With DFT-r2SCAN, we obtain for a neutral vacancy on the N sublattice in antiperovskite Ca₃GeN (35-atom host supercell, chemical potentials taken from the elemental phases) an E_f of 1.4 eV.
With DFT-HSE06, we obtain for a neutral Al vacancy in Al2SSe2 in I41md (30-atom cell, from the pure elements) (remark: doubtful: it includes the strain energy of another functional's geometry) an E_f of 4.1 eV.
Calculations on a neutral interstitial Li atom in KAuO₂ in Cmcm (48-atom host supercell, chemical potentials taken from the elemental phases) with SevenNet-l3i5 (machine-learned potential) yield an E_f of -1.5 eV.
Calculations on a neutral Ir antisite on the Ge site in CuIrGeS₄ in Imma (28-atom host supercell, chemical potentials taken from the elemental phases) with MACE-MPA-0 (machine-learned potential) yield an E_f of -0.3 eV.
Calculations on a neutral interstitial O atom in Ti₆IrGe₂ in P6̄2m (27-atom host supercell, chemical potentials taken from the elemental phases) with DFT-r2SCAN yield an E_f of -3.8 eV.
Calculations on a neutral Zn antisite on the Mg site (next to 8 Ba and 6 Mg) in ordered BaMg₀.₇₅Zn₀.₂₅ in P4/mmm (32-atom host supercell, chemical potentials taken from the elemental phases) with MACE-MPA-0 (machine-learned potential) yield an E_f of -0.2 eV.
With r²SCAN+D4, we obtain for a neutral Ga-on-Al antisite (site 1 of 3) in In4GaAl3N8 in Cm (32-atom cell, from the pure elements) an E_f of 1.9 eV.
With GAM, we obtain for a neutral Cu vacancy (14-fold site) in Zr2PdNiCu2Ga2 in P-4m2 (32-atom cell, from the pure elements) (remark: doubtful: it includes the strain energy of another functional's geometry) an E_f of 1.5 eV.
With DFT-HSE06, we obtain for a neutral vacancy on the Br sublattice (site 1 of 3) in Rb₃Mn₂Br₇ in I4/mmm (24-atom host supercell, chemical potentials taken from the elemental phases) (remark: not the ground state; doubtful: it includes the strain energy of another functional's geometry) an E_f of 3.7 eV.
With DFT-PBEsol, we obtain for a neutral interstitial H atom in MgSc₂InN in P4/mmm (30-atom host supercell, chemical potentials taken from the elemental phases) an E_f of 0.0 eV.
With DFT-PBEsol, we obtain for a neutral interstitial N atom in PtAu in P4/nmm (Pt-rich limit, 36-atom supercell) (remark: doubtful) an E_f of 2.9 eV.
Calculations on a neutral P-on-As antisite in B3PAsSb in Cm (36-atom cell, from the pure elements) with PET-OMat-S (machine-learned potential) yield an E_f of -0.7 eV.
With SevenNet-0 (machine-learned potential), we obtain for a neutral Ru-on-Co antisite in CrRu2Co in P4/mmm (32-atom cell, from the pure elements) (remark: doubtful: it relaxed to a cell whose proportions differ from the given one's by over 8%) an E_f of 0.0 eV.
Calculations on a neutral C antisite on the N site in TiNb₃C₂N₂ in I4/mmm (32-atom host supercell, chemical potentials taken from the elemental phases) with DFT-PBEsol yield an E_f of 1.2 eV.
Calculations on a neutral Ge antisite on the Pd site (10-fold site) in Ca₂Pd₆Ge₃ in P31m (33-atom host supercell, chemical potentials taken from the elemental phases) with BEEF-vdW (remark: doubtful: it includes the strain energy of another functional's geometry) yield an E_f of 0.4 eV.
Calculations on a neutral interstitial Li atom in AcScTeO₆ in P312 (27-atom host supercell, chemical potentials taken from the elemental phases) with LAK (remark: doubtful: it includes the strain energy of another functional's geometry) yield an E_f of -0.3 eV.
Calculations on a neutral vacancy on the C sublattice (site 1 of 3) in Hf₅ZrC₆ in P3̄m1 (36-atom host supercell, chemical potentials taken from the elemental phases) with DFT-HSE06 (remark: doubtful: it includes the strain energy of another functional's geometry) yield an E_f of 0.8 eV.
With DFT-HSE06, we obtain for a neutral vacancy on the S sublattice (site 2 of 4) in a sheet of SnPt₃S₈ (36-atom host supercell, chemical potentials taken from the elemental phases) an E_f of 2.1 eV.
With DFT-PBEsol, we obtain for a neutral H interstitial in Ba4MnTaO8 in Cmmm (28-atom cell, from the pure elements) an E_f of 0.5 eV.
With r²SCAN+rVV10, we obtain for a neutral vacancy on the In sublattice in InGeI₃ in Cmcm (30-atom host supercell, chemical potentials taken from the elemental phases) an E_f of 1.2 eV.
Calculations on a neutral interstitial Li atom in Mn₂CrGeS₆ in R3 (30-atom host supercell, chemical potentials taken from the elemental phases) with DFT-PBEsol yield an E_f of -1.2 eV.
With r²SCAN+SOC, we obtain for a neutral vacancy on the Sr sublattice in SrPdZnGa in R3m (32-atom host supercell, chemical potentials taken from the elemental phases) (remark: doubtful: it includes the strain energy of another functional's geometry) an E_f of 2.7 eV.
Calculations on a neutral vacancy on the Mo sublattice (next to 1 S, 2 Se and 3 Te) in a sheet of ordered MoS₀.₅Se₀.₅Te (36-atom host supercell, chemical potentials taken from the elemental phases) with DFT-r2SCAN yield an E_f of 4.8 eV.
Calculations on a neutral Li interstitial in Li₄NpO₅ in I4/m (30-atom host supercell, chemical potentials taken from the elemental phases) with DFT-PBEsol yield an E_f of -0.5 eV.
With DFT-PBEsol, we obtain for a neutral vacancy on the Ni sublattice (5-fold site) in YNi₃Si₃ in I4/mmm (28-atom host supercell, chemical potentials taken from the elemental phases) an E_f of 2.2 eV.
With DFT-r2SCAN, we obtain for a neutral Au-on-Al antisite in Zr3Pt2AuAl3 in P31m (54-atom cell, from the pure elements) an E_f of 0.5 eV.
With DFT-HSE06, we obtain for a neutral vacancy on the Ge sublattice (site 1 of 3) in Y₂CuNi₃Ge₄ in P4̄m2 (30-atom host supercell, chemical potentials taken from the elemental phases) (remark: doubtful: it includes the strain energy of another functional's geometry) an E_f of 1.9 eV.
With vdW-DF2, we obtain for a neutral vacancy on the Au sublattice in AuCuSi in F4̄3m (24-atom host supercell, chemical potentials taken from the elemental phases) (remark: doubtful: it includes the strain energy of another functional's geometry) an E_f of -1.6 eV.
With vdW-DF-cx, we obtain for a neutral vacancy on the Ge sublattice (site 1 of 3) in Ir₅Ge₇ in I4mm (Ge-rich limit, 36-atom supercell) (remark: doubtful: it includes the strain energy of another functional's geometry) an E_f of 2.9 eV.
With BEEF-vdW, we obtain for a neutral Zn antisite on the Ga site in YZnGa₂ in P4/mmm (32-atom host supercell, chemical potentials taken from the elemental phases) (remark: doubtful: it includes the strain energy of another functional's geometry) an E_f of 0.3 eV.
Calculations on a neutral vacancy on the O sublattice in LaOH in F4̄3m (24-atom host supercell, chemical potentials taken from the elemental phases) with AM05 (remark: doubtful: it includes the strain energy of another functional's geometry) yield an E_f of 6.2 eV.
With DFT-PBEsol, we obtain for a neutral vacancy on the Ba sublattice in ordered BaIn₃.₅Al₀.₅ in P4̄m2 (30-atom host supercell, chemical potentials taken from the elemental phases) an E_f of 3.0 eV.